HSE06 on r²SCAN geometries gives an O atom (bonded to 1 Ga and 2 Zn at 1.83 to 1.96 Å) in a-InGaZnO4 at a low density of 5.24 g/cm³ (defect-free, quenched sample 8) (remark: such values missed their lab check; a learned potential made the glass) a quadrupole coupling C_Q of ¹⁷O of 4.95 MHz.